Calculated properties

| Formula | Symmetry | Case | Functional | Remark | Result |
|---|---|---|---|---|---|
| K₂AgTaSe₄ | Fddd | - | r²SCAN | - | computed energy gap 2.3 eV |
| SiH3(NH2) | Cmc21 | - | HSE06 | - | computed energy gap 5.9 eV |
| NaF₃ | R3̄m | - | r²SCAN | - | heat of formation -1.5 eV atom⁻¹ |
| BaCd(N₃)₄ | I4̄2m | - | DD-RSH-CAM with spin-orbit coupling | - | computed bandgap difference (lowest direct − fundamental, DD-RSH-CAM) 0.00 eV |
| BaAg₂Ge₂ | I4/mmm | - | r²SCAN | - | heat of formation -0.4 eV atom⁻¹ |
| MgSnP₂ | P4₁2₁2 | - | r²SCAN | - | mean atomic volume 26 Å³ per atom |
| YFe₂N₂ | P3̄m1 | double counting: fixed, kelvin: 600 | PBEsol+DMFT at 600 K with a fixed double counting | - | magnetic-ion character at the poorer band edge in DMFT, set to 0 if gapless or if a wide band determines the gap 0.0 %; site-averaged persistent magnetic moment μ_Fe in DMFT 2.7 μ_B |
| Ca₃Ge₂O₄Te₃ | R3m | - | r2SCAN+rVV10 | - | heat of formation -1.9 eV atom⁻¹ |
| Li₃Rh₃Bi₄ | Fm3̄m | - | HSE06 | - | computed energy gap 0.1 eV |
| CsFe₂As₂ | I4/mmm | - | LDA | the magnetic order is undecided | largest atomic magnetic moment 0.68 μ_B; μ_0M_s 0.14 T; absolute value of the spin polarization at E_F 63 %; energy gain of the FM state over the most stable alternative spin configuration 0.0 meV per magnetic atom |
| ThAu₂Si₂ | I4/mmm | - | r²SCAN | - | calculated density 11.82 g/cc; energy above the lowest-energy combination of other phases 2 meV atom⁻¹; cohesive energy (E_coh) 5.00 eV atom⁻¹; electronic DOS g(E_F) 0.29 per eV per atom |
| CuMn7O12 | Imm2 | - | r²SCAN | - | heat of formation -1.9 eV atom⁻¹ |